Computed values

r2SCAN+rVV10 run on PtTi2Zr (space group P42/mmc) finished: maximum on-site magnetic moment = 0.34 μ_B, net magnetization = 0.00 T, abs(P(EF)) = 0.0 %, energy by which FM order is favored over the best competing order = -7 meV per magnetic atom
r2SCAN+U run on Bi2NiFeO6 (space group R3) finished: maximum on-site magnetic moment = 3.91 μ_B, net magnetization = 0.00 T, energy by which FM order is favored over the best competing order = -125 meV per magnetic atom